DFT results

ordered GeTe<sub>0.5</sub>Se<sub>0.5</sub> (Pm) / r2SCAN+rVV10 / magnetization M 0.00 μB per atom